Calculated properties

a-In–Ga–Zn–O with cation ratio In:Ga:Zn = 4:2:3, Zn atom (neighbours O at 1.85, 1.90 and 2.04 Å; nearest metal Ga at 3.15 Å; 1.81 Å from the defect) at an O vacancy (charge +2; the missing O was bonded to 2 In, 1 Ga and 1 Zn; nearest metals Zn at 1.8 Å, Ga at 2.5 Å, In at 2.6 Å, In at 2.7 Å and Zn at 3.5 Å) / HSE06 ΔSCF on r2SCAN geometries (remark: not checked against measurements; a learned potential made the glass; the structure isn't a minimum in HSE06; without the cell's charged background, about 0.2 eV higher per unit of positive charge) / Zn 2p core-level binding energy shift relative to the Zn average in the defect-free film: 0.69 eV
amorphous InGaZnO4, Zn atom (with a share of the trapped electrons; neighbours O at 1.87 and 2.07 Å; H at 2.20 Å; nearest metal Ga at 2.32 Å; 1.87 Å from the defect) at an O vacancy holding one H (charge -1; as H on metal; the missing O was bonded to 1 Ga and 2 Zn; nearest metals Zn at 1.9 Å, Ga at 2.0 Å, Zn at 2.1 Å, Ga at 2.6 Å and Zn at 2.9 Å) / HSE06 ΔSCF on r2SCAN geometries (remark: not checked against measurements; a learned potential made the glass; metals trap two of the electrons, and in HSE06 such forms are almost never as stable as charge +1; includes a lasting rearrangement of the glass; without the cell's charged background, about 0.2 eV higher per unit of positive charge) / Zn 2p core-level binding energy shift relative to the Zn average in the defect-free film: 0.38 eV
a-In–Ga–Zn–O with cation ratio In:Ga:Zn = 1:1:4, Zn atom (neighbours O at 1.93, 1.97 and 2.00 Å; H at 1.65 Å; nearest metal Zn at 2.94 Å; 1.65 Å from the defect) at an O vacancy holding one H (charge -1; as H on metal; the missing O was bonded to 4 Zn; nearest metals Zn at 1.9 Å, Zn at 2.1 Å, Zn at 2.1 Å, Zn at 2.8 Å and Zn at 3.0 Å) / HSE06 ΔSCF on r2SCAN geometries (remark: not checked against measurements; a learned potential made the glass; it may ionize in a larger cell; metals trap two of the electrons, and in HSE06 such forms are almost never as stable as charge +1; without the cell's charged background, about 0.2 eV higher per unit of positive charge) / Zn 2p core-level binding energy shift relative to the Zn average in the defect-free film: 0.10 eV
amorphous In-Ga-Zn oxide (In:Ga:Zn = 2:1:2), Zn atom (neighbours O at 1.94, 1.99 and 2.05 Å; H at 1.59 Å; nearest metal Zn at 3.02 Å; 1.59 Å from the defect) at interstitial H (charge -1; as H on metal; nearest metals Zn at 1.6 Å, Zn at 1.7 Å, Ga at 2.8 Å, Zn at 3.3 Å and Ga at 3.3 Å) / r2SCAN ΔSCF (remark: not checked against measurements; a learned potential made the glass; usually not the lowest form at this charge; without the cell's charged background, about 0.2 eV higher per unit of positive charge) / Zn 2p core-level binding energy shift relative to the Zn average in the defect-free film: 0.16 eV
a-In–Ga–Zn–O with cation ratio In:Ga:Zn = 3:1:1, Zn atom (neighbours O at 1.97, 1.97, 1.99 and 2.11 Å; nearest metal In at 3.09 Å), quenched sample no. 3, free of defects / HSE06 ΔSCF on r2SCAN geometries (remark: not checked against measurements; a learned potential made the glass) / Zn 2p core-level binding energy shift relative to the Zn average in the defect-free film: -0.04 eV
non-crystalline In-Zn oxide of metal composition In:Zn = 1:3, Zn atom (neighbours O at 1.92, 1.94 and 2.09 Å; H at 1.76 Å; nearest metal Zn at 2.95 Å; 1.76 Å from the defect) at an O vacancy holding two H (charge +2; as one H on metal and a hydroxyl; the missing O was bonded to 3 In and 1 Zn; nearest metals Zn at 2.1 Å, In at 2.1 Å, In at 2.2 Å, In at 2.7 Å and Zn at 2.8 Å) / r2SCAN ΔSCF (remark: not checked against measurements; a learned potential made the glass; without the cell's charged background, about 0.2 eV higher per unit of positive charge) / Zn 2p core-level binding energy shift relative to the Zn average in the defect-free film: 0.25 eV
wurtzite ZnO in P63mc, N on O's site next to interstitial Zn, charge +1, atom: Zn with 4 O at 1.92 to 2.32 Å, 1 N at 2.03 Å and 5 Zn at 2.42 to 2.72 Å, part of the defect / r2SCAN ΔSCF (remark: such values missed their lab check, which had only other elements) / Zn 2p BE shift vs. pristine crystal: 1.36 eV / initial-state contribution to the Zn 2p core-level shift relative to the perfect crystal: 1.74 eV / screening contribution to the Zn 2p binding-energy shift with respect to the pristine crystal: -0.38 eV
a-In–Ga–Zn–O with cation ratio In:Ga:Zn = 2:1:3, Zn atom (with a share of the trapped electrons; neighbours O at 1.87, 2.19 and 2.22 Å; nearest metal In at 2.46 Å; 2.41 Å from the defect) at an O vacancy holding one H (charge -1; as H on metal; the missing O was bonded to 1 In, 1 Ga and 2 Zn; nearest metals In at 1.9 Å, Ga at 1.9 Å, Zn at 2.4 Å, Zn at 2.4 Å and Zn at 3.4 Å) / LAK ΔSCF on r2SCAN geometries (remark: not checked against measurements; a learned potential made the glass; it may ionize in a larger cell; metals trap two of the electrons, and in HSE06 such forms are almost never as stable as charge +1; without the cell's charged background, about 0.2 eV higher per unit of positive charge) / Zn 2p core-level binding energy shift relative to the Zn average in the defect-free film: 0.51 eV
amorphous InGaZn4O7 capped with amorphous Al2O3, Zn atom (bonded to 4 O at 1.90 to 2.19 Å; 3.5 Å from the defect's centre; 0.4 Å into the amorphous InGaZn4O7 from the interface) at an O vacancy with added 2 H (charge +4; 1.6 Å into the amorphous Al2O3 from the interface) in a stack / HSE06 ΔSCF (remark: atoms' shifts narrowly missed their lab check; one small model of the interface; includes a wider rearrangement of the stack; atoms move off their sites; the passivant doesn't stay bonded at the defect) / Zn 2p core-level shift relative to the same atom in the defect-free structure: 1.84 eV
bixbyite In2O3, pair made of fluorine substituting for oxygen and zinc substituting for indium, charge 0, on the In site with 6 O at 2.13 to 2.23 Å, atom: Zn with 5 O at 2.04 to 2.23 Å and 1 F at 2.61 Å, part of the defect / PBEsol ΔSCF on r2SCAN geometries (remark: such values missed their lab check, which had only other elements) / Zn 2p core-level shift with respect to Zn_In in the -1 charge state: 0.57 eV
amorphous In-Ga-Zn oxide (In:Ga:Zn = 1:1:2), Zn atom (neighbours O at 1.88, 1.88 and 2.09 Å; H at 1.72 Å; nearest metal In at 2.90 Å; 1.72 Å from the defect) at an O vacancy holding two H (charge +2; as one H on metal and a hydroxyl; the missing O was bonded to 3 In and 1 Zn; nearest metals Zn at 1.9 Å, In at 2.0 Å, In at 2.3 Å, In at 2.9 Å and Zn at 3.7 Å) / LAK ΔSCF on r2SCAN geometries (remark: not checked against measurements; a learned potential made the glass; without the cell's charged background, about 0.2 eV higher per unit of positive charge) / Zn 2p core-level binding energy shift relative to the Zn average in the defect-free film: 0.57 eV
amorphous In-Ga-Zn oxide (In:Ga:Zn = 2:2:1), Zn atom (neighbours O at 1.92, 1.94, 1.97 and 1.99 Å; nearest metal Ga at 3.16 Å; 2.46 Å from the defect) at interstitial H (charge +1; as a hydroxyl; nearest metals Zn at 2.5 Å, Zn at 2.7 Å, Ga at 2.8 Å, In at 2.8 Å and In at 2.9 Å) / HSE06 ΔSCF on r2SCAN geometries (remark: not checked against measurements; a learned potential made the glass; without the cell's charged background, about 0.2 eV higher per unit of positive charge) / Zn 2p core-level binding energy shift relative to the Zn average in the defect-free film: -0.16 eV
non-crystalline In-Zn oxide of metal composition In:Zn = 1:5, Zn atom (with a share of the trapped electrons; neighbours O at 2.01, 2.02 and 2.11 Å; nearest metal Zn at 2.54 Å; 2.5 Å from the defect) at an O vacancy holding one H (charge -1; as H on metal; the missing O was bonded to 1 In and 3 Zn; nearest metals Zn at 1.8 Å, Zn at 2.2 Å, In at 2.3 Å, Zn at 2.5 Å and Zn at 3.1 Å) / HSE06 ΔSCF on r2SCAN geometries (remark: not checked against measurements; a learned potential made the glass; it may ionize in a larger cell; metals trap two of the electrons, and in HSE06 such forms are almost never as stable as charge +1; without the cell's charged background, about 0.2 eV higher per unit of positive charge) / Zn 2p core-level binding energy shift relative to the Zn average in the defect-free film: -0.15 eV
amorphous In3GaZn2O8 capped with amorphous Al2O3, Zn atom (bonded to 4 O at 1.89 to 2.01 Å; 6.5 Å into the amorphous In3GaZn2O8 from the interface) in a stack / r2SCAN ΔSCF on HSE06 geometries (remark: atoms' shifts narrowly missed their lab check; one small model of the interface) / Zn 2p BE shift (reference: mean peak position inside the amorphous In3GaZn2O8 film): -0.26 eV
amorphous In-Zn oxide (In:Zn = 1:2), Zn atom (neighbours O at 1.88, 1.90 and 1.90 Å; nearest metal Zn at 2.83 Å; 2.55 Å from the defect) at an O vacancy (charge +2; the missing O was bonded to 3 In and 1 Zn; nearest metals In at 2.3 Å, Zn at 2.5 Å, In at 2.7 Å, In at 3.2 Å and In at 3.3 Å) / HSE06 ΔSCF on r2SCAN geometries (remark: not checked against measurements; a learned potential made the glass; without the cell's charged background, about 0.2 eV higher per unit of positive charge) / Zn 2p core-level binding energy shift relative to the Zn average in the defect-free film: 0.60 eV
amorphous Ga-Zn oxide (Ga:Zn = 2:1), Zn atom (neighbours O at 1.93, 1.99 and 2.09 Å; H at 1.72 Å; nearest metal Zn at 2.71 Å; 1.72 Å from the defect) at interstitial H (charge -1; as H on metal; nearest metals Zn at 1.7 Å, Zn at 1.8 Å, Zn at 1.9 Å, Ga at 3.1 Å and Ga at 3.5 Å) / LAK ΔSCF on r2SCAN geometries (remark: not checked against measurements; a learned potential made the glass; usually not the lowest form at this charge; includes a lasting rearrangement of the glass; without the cell's charged background, about 0.2 eV higher per unit of positive charge) / Zn 2p core-level binding energy shift relative to the Zn average in the defect-free film: 0.03 eV
a-In–Ga–Zn–O with cation ratio In:Ga:Zn = 5:1:3, metal atom (of those within 4 Å) whose 1s level changes most at an O vacancy (charge +2) / HSE06 ΔSCF on r2SCAN geometries (remark: not checked against measurements; a learned potential made the glass; without the cell's charged background, about 0.2 eV higher per unit of positive charge; most sites include a lasting rearrangement of the glass) / Zn 2p XPS binding-energy shift from the element's average in the defect-free film (mean over 6 Zn-occupied sites): 0.73 eV / Zn 2p XPS binding-energy shift from the element's average in the defect-free film (lowest of 6 sites occupied by Zn): -0.10 eV / Zn 2p BE shift vs. the defect-free film's Zn mean (highest of 6 sites occupied by Zn): 1.30 eV
Si, pair made of a substitutional tin impurity and a substitutional zinc impurity, charge -2, atom: Zn with 3 Si at 2.31 to 2.32 Å and 1 Sn at 2.52 Å, part of the defect / PBEsol ΔSCF on r2SCAN geometries (remark: such values missed their lab check, which had only other elements; one k-point can split like atoms by about 0.3 eV) / Zn 2p core-level shift with respect to Zn_Si in the -2 charge state: 0.04 eV
a-In–Ga–Zn–O with cation ratio In:Ga:Zn = 1:2:1, Zn atom (neighbours O at 1.90, 1.95, 2.06 and 2.08 Å; nearest metal Ga at 2.73 Å), quenched sample no. 4, free of defects / HSE06 ΔSCF on r2SCAN geometries (remark: not checked against measurements; a learned potential made the glass) / Zn 2p core-level binding energy shift relative to the Zn average in the defect-free film: 0.17 eV
amorphous In-Ga-Zn oxide (In:Ga:Zn = 1:3:6), Zn atom (neighbours O at 1.94, 2.00 and 2.03 Å; H at 1.67 Å; nearest metal Zn at 2.75 Å; 1.67 Å from the defect) at an O vacancy holding one H (charge +1; as H on metal; the missing O was bonded to 1 Ga and 3 Zn; nearest metals Zn at 1.8 Å, Zn at 1.9 Å, Zn at 2.3 Å, Ga at 2.8 Å and Zn at 3.3 Å) / LAK ΔSCF on r2SCAN geometries (remark: not checked against measurements; a learned potential made the glass; without the cell's charged background, about 0.2 eV higher per unit of positive charge) / Zn 2p core-level binding energy shift relative to the Zn average in the defect-free film: 0.44 eV
a-In–Ga–Zn–O with cation ratio In:Ga:Zn = 4:1:1, Zn atom (neighbours O at 1.87, 1.95, 1.96 and 2.09 Å; nearest metal In at 2.94 Å), quenched sample no. 4, free of defects / HSE06 ΔSCF on r2SCAN geometries (remark: not checked against measurements; a learned potential made the glass) / Zn 2p core-level binding energy shift relative to the Zn average in the defect-free film: 0.31 eV
a-In–Ga–Zn–O with cation ratio In:Ga:Zn = 3:1:2, Zn atom (neighbours O at 1.87, 1.97 and 1.99 Å; H at 1.91 Å; nearest metal In at 3.02 Å; 1.91 Å from the defect) at an O vacancy holding one H (charge +1; as H on metal; the missing O was bonded to 3 In and 1 Zn; nearest metals Zn at 2.0 Å, In at 2.2 Å, In at 2.5 Å, In at 2.5 Å and In at 3.6 Å) / r2SCAN ΔSCF (remark: not checked against measurements; a learned potential made the glass; without the cell's charged background, about 0.2 eV higher per unit of positive charge) / Zn 2p core-level binding energy shift relative to the Zn average in the defect-free film: 0.49 eV
non-crystalline Ga-Zn oxide of metal composition Ga:Zn = 1:5, Zn atom (neighbours O at 1.96 and 1.96 Å; H at 1.62 and 1.72 Å; nearest metal Zn at 2.75 Å; 1.62 Å from the defect) at an O vacancy holding two H (charge 0; as two H on metals; the missing O was bonded to 4 Zn; nearest metals Zn at 1.7 Å, Zn at 1.8 Å, Zn at 2.8 Å, Zn at 2.9 Å and Zn at 3.7 Å) / HSE06 ΔSCF on r2SCAN geometries (remark: not checked against measurements; a learned potential made the glass) / Zn 2p core-level binding energy shift relative to the Zn average in the defect-free film: 0.57 eV